* amorphous SiO2 with 4.1 F per nm², surface Si atom (bonded to F and 3 O, and to N of the adsorbate; 1.4 Å below the adsorbate-free surface's top heavy atom) beside intact adsorbed pyridine, coverage 0.69 per nm²: HSE06 ΔSCF on r²SCAN+rVV10 geometries (remark: its lab check passed, but had no case like this; one small patch, and a learned potential made the glass; the surface is metastable, as it has a lower form) silicon 2p3/2 ionisation energy referred to the adsorbate-free surface's vacuum level after calibration against a single measured line 109.55 eV, Si 2p3/2 binding energy shift relative to the substrate peak -0.02 eV
* adsorbate-free Si(100) with buckled Si-Si dimers in a p(2×2) arrangement, surface Si atom (bonded to 3 Si, and to N of the adsorbate; 0.5 Å below the adsorbate-free surface's top heavy atom) beside intact adsorbed N2H4, adsorption density 0.85 nm⁻²: PBEsol ΔSCF on r²SCAN+rVV10 geometries (remark: at best metastable, as a reacted form is lower) silicon 2p3/2 ionisation energy referred to the adsorbate-free surface's vacuum level after calibration against a single measured line 104.98 eV, Si 2p3/2 binding energy shift relative to the substrate peak 0.64 eV
* clean CoSi2(111) surface with Si–Co–Si trilayer termination, surface Si atom (bonded to Co and Si, and to 2 O of the adsorbate; 0.4 Å above the adsorbate-free surface's top heavy atom) beside reacted O3 (split into 2 × O (on Si) and O (on Co and Si)), adsorption density 0.91 nm⁻²: RPBE ΔSCF on r²SCAN+rVV10 geometries (remark: its lab check passed, but had no case like this; other products may be lower) Si 2p3/2 XPS peak position on a Fermi-referenced binding-energy scale calibrated with one measured line 100.44 eV, Si 2p3/2 binding energy shift relative to the substrate peak 0.94 eV
* pristine (0001) facet of β-phase Si3N4, surface Si atom (bonded to 3 N and H; 0.3 Å below the adsorbate-free surface's top heavy atom) beside intact adsorbed SiH4, adsorption density 0.67 nm⁻²: r²SCAN ΔSCF on r²SCAN+rVV10 geometries (remark: its lab check passed, but had no case like this; the surface is metastable, as it has a lower form; at best metastable, as a reacted form is lower) silicon 2p3/2 ionisation energy referred to the adsorbate-free surface's vacuum level after calibration against a single measured line 106.92 eV, Si 2p3/2 binding energy shift relative to the substrate peak 0.11 eV, Si 2p3/2 CLS in the initial-state approximation, relative to the substrate peak 0.20 eV, final-state contribution to the Si 2p3/2 core-level shift relative to the substrate peak -0.09 eV
* pristine NiSi(010) in the Pnma setting with b as the smallest lattice parameter, Si atom (bonded to 3 H and N, and to 2 Ni of the surface) of intact adsorbed trisilylamine, adsorption density 0.89 nm⁻²: r²SCAN ΔSCF on r²SCAN+rVV10 geometries (remark: its lab check passed, but had no case like this; the thin slab distorts; the surface is metastable, as it has a lower form; partly dissociated, with a bond stretched by over 18%; at best metastable, as a reacted form is lower) Si 2p3/2 XPS peak position on a Fermi-referenced binding-energy scale calibrated with one measured line 101.11 eV, Si 2p3/2 binding energy shift relative to the substrate peak 1.54 eV, Si 2p3/2 CLS in the initial-state approximation, relative to the substrate peak 0.84 eV, final-state contribution to the Si 2p3/2 core-level shift relative to the substrate peak 0.70 eV
* amorphous Al2O3 with 7.2 OH per nm², Si atom (in Br3Si; bonded to 3 Br, and to O of the surface) of reacted SiBr4 (split into Br3HOSi (with OH from the slab, with no bond to the surface) and Br (on Al)), coverage 0.90 per nm²: HSE06 ΔSCF on r²SCAN+rVV10 geometries (remark: its lab check passed, but had no case like this; one small patch, and a learned potential made the glass; the surface is metastable, as it has a lower form; other products may be lower) silicon 2p3/2 ionisation energy referred to the adsorbate-free surface's vacuum level after calibration against a single measured line 108.24 eV
* clean C54 TiSi2(001) surface, surface Si atom (bonded to 3 Si and 4 Ti, and to C of the adsorbate; 0.1 Å above the adsorbate-free surface's top heavy atom) beside intact adsorbed hexafluoroacetylacetone (enol), adsorption density 0.64 nm⁻²: RPBE ΔSCF on r²SCAN+rVV10 geometries (remark: its lab check passed, but had no case like this; the thin slab distorts; the surface is metastable, as it has a lower form) Si 2p3/2 XPS peak position on a Fermi-referenced binding-energy scale calibrated with one measured line 99.59 eV, Si 2p3/2 binding energy shift relative to the substrate peak 0.51 eV
* (100)-oriented Si0.5Ge0.5 in the 2×1 dimer reconstruction with one chemisorbed H at every dimer atom, surface Si atom (bonded to H, Si and 2 Ge; 0.1 Å below the surface's top heavy atom; one of 2 alike): HSE06 ΔSCF on r²SCAN+rVV10 geometries (remark: one random arrangement of the alloy) Si 2p3/2 binding energy (referenced to the vacuum level, calibrated to one measured line) 104.18 eV, Si 2p3/2 binding energy shift relative to the substrate peak 0.18 eV